Simulation summary

We ran r2SCAN meta-GGA on Fe2Ni9Au in P4/mmm, #123 and found that its average Bader volume of Fe is 10.1 Å3, its average Bader volume of Ni is 11.0 Å3 and its average Bader volume of Au is 16.7 Å3.

When Y2AlSi in Pmc21 is calculated with r2SCAN meta-GGA, the C11 is 164 GPa, the C12 is 32.8 GPa, the C13 is 50.6 GPa, the C22 is 162 GPa, the C23 is 44.7 GPa and the C33 is 135 GPa.

We ran r2SCAN meta-GGA on K5InO4 in Pmmn, #59 and found that its enthalpy of formation is -1.46 eV/atom.

We ran r2SCAN meta-GGA on SrMg2Zn6 in Immm and found that its K0 is 41 GPa.

We ran HSE06 hybrid DFT on full-Heusler Ru2TiSn and found that its calculated direct band gap is 0.71 eV, its calculated band gap in the presence of spin-orbit coupling is 0.65 eV and its calculated lowest direct energy gap with spin–orbit effects is 0.70 eV.

When Ba3Au4Bi2 in C2/m, #12 is calculated with r2SCAN+rVV10, the Bi-site Vzz is -58.4 ×10²¹ V/m², the asymmetry parameter of the electric field gradient at Bi is 0.22, the Bi quadrupolar coupling magnitude is 596 MHz and the highest zero-field quadrupole resonance frequency of the Bi nuclei is 99.0 MHz.

We ran r2SCAN+U on Sr2MnWO6 in P21/c, #14 and found that its mean atomic spin moment of manganese including its induced spin density is 5 Bohr magnetons.

When Sr2AlSbTe5 in Cmc21 is calculated with r2SCAN+rVV10, the shear modulus G is 17.7 GPa, the Young's modulus (Y) is 45.7 GPa, the Poisson ratio (ν) is 0.29, the calculated density is 5.37 g/cc, the inverse volume compressibility is 35.9 GPa and the universal anisotropy is 1.1.

When La3MgN in Cmmm, #65 is calculated with r2SCAN+rVV10, the V/N is 27.6 Å³/atom.

When Nb2Co2Zn in P4/mbm, #127 is calculated with r2SCAN meta-GGA, the logarithmic volume derivative of the magnetic moment is 4.72 and the inverse volume compressibility is 173 GPa.

We ran r2SCAN+rVV10 on BaLaAuTe3 in Pnma, #62 and found that its mean Bader effective charge QB of Ba is 1.40 e, its mean Bader effective charge QB of La is 1.74 e, its mean Bader effective charge QB of Au is -0.51 e and its mean Bader effective charge QB of Te is -0.88 e.

We ran r2SCAN meta-GGA on Tl2YNpO6 in Fm-3m, #225 and found that its n(Np 6d) per atom summed over filled states is 1.8, its Np 6d-band center vs. VBM (occupied states) is -4.35 eV, its n(Np 5f) per atom summed over filled states is 3.5, its Np 5f-band center vs. VBM (occupied states) is -2.82 eV, its n(O 2p) per atom summed over filled states is 4.6 and its O 2p-band center vs. VBM (occupied states) is -2.71 eV.